DFT results

Task: estimate the r²SCAN result for ScPt2Al4 in No. 62.
Answer: field gradient Vzz (Sc) 2.84 ×10²¹ V/m², field gradient's asymmetry (Sc) 0.23, quadrupole coupling size (Sc) 15.1 MHz and highest NQR line (Sc) 3.21 MHz